First-principles data

Q: What does r2SCAN+rVV10 give for CdZn3Se4 in P-4m2?
A: The me* is 0.13 m₀.

Task: estimate the r2SCAN+rVV10 result for C11H19ClNNbOSi in P-1.
Answer: me* 22.00 m₀

Task: estimate the r2SCAN result for SmLuS3 in Cmcm.
Answer: me* 0.55 m₀

Q: What does r2SCAN give for Li8USe6 in R-3?
A: The me* is 14.00 m₀.

Task: estimate the r2SCAN+rVV10 result for RbLiTeCl6 in P312.
Answer: me* 2.20 m₀

Q: What does r2SCAN give for ScTiSbO6 in P-31c?
A: The me* is 1.80 m₀.

Q: What does r2SCAN give for La4Al2O9 in P21/c?
A: The me* is 0.64 m₀.

Q: What does r2SCAN+rVV10 give for C8H8O4W in Aea2?
A: The me* is 2.40 m₀.

Task: estimate the r2SCAN+U result for Li6VCl8 in Fm-3m.
Answer: me* 2.60 m₀

Q: What does r2SCAN+U give for NiTi3V2(PO4)6 in R3?
A: The me* is 13.00 m₀.

Q: What does r2SCAN give for NaLiPaS3 in P21/m?
A: The me* is 18.00 m₀.

Q: What does r2SCAN give for AgInMo2O8 in P-3m1?
A: The me* is 3.00 m₀.

Task: estimate the r2SCAN+rVV10 result for RbCeMnTe3 in Cmcm.
Answer: me* 29.00 m₀

Q: What does r2SCAN give for CaGe3Se4 in Pm?
A: The me* is 0.50 m₀.

Q: What does r2SCAN give for ZnNiCr4S8 in F-43m?
A: The me* is 3.30 m₀.

Q: What does HSE06 give for paramontroseite VO2?
A: The me* is 1.00 m₀.